Computed values

Hf3Zn (P4/mmm) by r2SCAN meta-GGA → mean atomic volume 20 Å3/atom
ordered Ga0.75Al0.25P0.25As0.75 (Pmm2), -1.5% uniaxial strain along [010] by PET-OMat-S (machine-learned potential) → mean atomic volume 23 Å3/atom
SnSi5 (P3m1), -1.5% biaxial strain in the (0001) plane by mBEEF → mean atomic volume 22 Å3/atom
HfZrPtSe6 (P3m1), -1% biaxial strain in the (0001) plane by rVV10 → mean atomic volume 24 Å3/atom